Computed values

Q: What does DLPNO-CCSD(T)/CBS//B3LYP-D4 plus ωB97M-V/SMD solvation give for the HF-promoted aqueous hydrolysis of the Si-Si bond of Si(SiH₃)F₂-SiH₃ (Si cluster model) (3 additional explicit H₂O, etchant at 1 mol L⁻¹, associative reaction path) (remark: this method missed its lab check)?
A: The Gibbs energy change ΔG for forming the prereaction complex from the separated reactants at 25 °C is 35.0 kJ mol⁻¹, the Gibbs energy of activation for TS1 measured from the separated reactants (Si-O formation and H transfer, 25 °C) is 70.6 kJ mol⁻¹, the relative free energy ΔG of the adduct IM1 at 25 °C (separated reactants taken as zero) is 55.8 kJ mol⁻¹, the G_rel of the second TS (Si–Si bond rupture, 25 °C, zero at the isolated reactants) is 111.1 kJ mol⁻¹, the relative Gibbs energy ΔG of INT2 (bond cleaved, incoming group bound to the central atom, 25 °C, separated reactants as zero) is 91.4 kJ mol⁻¹ and the relative free energy of TS3 (4 H transfers, 25 °C, isolated reactants = 0) is 97.3 kJ mol⁻¹.